Calculated properties

DFT (PBEsol) run on manganese gallium oxide (#12) (remark: not the ground state) finished: lowest Γ-point phonon frequency excluding acoustic modes (imaginary reported as negative) = 64.95 cm^-1
DFT (PBEsol) run on Sr2Mg6Zn3 (#189) finished: lowest Γ-point phonon frequency excluding acoustic modes (imaginary reported as negative) = 74.47 cm^-1
PET-MAD-S 1.6 (machine-learned potential) run on SnSi3C (#44) finished: lowest Γ-point phonon frequency excluding acoustic modes (imaginary reported as negative) = 89.81 cm^-1
DFT (PBEsol) run on Nb4GeC2Sb (P-6m2) finished: lowest Γ-point phonon frequency excluding acoustic modes (imaginary reported as negative) = 90.05 cm^-1
Stillinger-Weber (force field) run on CdZn4S5 (#44) finished: lowest Γ-point phonon frequency excluding acoustic modes (imaginary reported as negative) = 66.52 cm^-1
SevenNet-0 (machine-learned potential) run on NaAg2TlSe2 (P-3m1) finished: lowest Γ-point phonon frequency excluding acoustic modes (imaginary reported as negative) = 22.51 cm^-1
MACE-MPA-0 (machine-learned potential) run on Fe2Pd6Au (#69) finished: lowest Γ-point phonon frequency excluding acoustic modes (imaginary reported as negative) = 84.05 cm^-1
DFT (PBEsol) run on BaIr2In5 (#71) finished: lowest Γ-point phonon frequency excluding acoustic modes (imaginary reported as negative) = 42.98 cm^-1
DFT (PBEsol) run on LaNiAl4Ge2 (#166) finished: lowest Γ-point phonon frequency excluding acoustic modes (imaginary reported as negative) = 81.15 cm^-1
EAM (force field) run on Ta2Mo (#164) finished: lowest Γ-point phonon frequency excluding acoustic modes (imaginary reported as negative) = 98.31 cm^-1
DFT (PBEsol) run on Hf3IrAl3Si2 (P-62m) finished: lowest Γ-point phonon frequency excluding acoustic modes (imaginary reported as negative) = 69.47 cm^-1
PET-MAD-S 1.6 (machine-learned potential) run on Mg2PdAl (P63/mmc) finished: lowest Γ-point phonon frequency excluding acoustic modes (imaginary reported as negative) = 93.98 cm^-1
DFT (PBEsol) run on VCr3 (#63) finished: lowest Γ-point phonon frequency excluding acoustic modes (imaginary reported as negative) = 212.6 cm^-1
DFT (PBEsol) run on CsRbPdS2 (#44) finished: lowest Γ-point phonon frequency excluding acoustic modes (imaginary reported as negative) = 50.72 cm^-1
DFT (PBEsol) run on Sc3CoAl3Sn2 (#189) finished: lowest Γ-point phonon frequency excluding acoustic modes (imaginary reported as negative) = 122.5 cm^-1
DFT (PBEsol) run on Ta2RuCoSi2 (#166) finished: lowest Γ-point phonon frequency excluding acoustic modes (imaginary reported as negative) = 126.9 cm^-1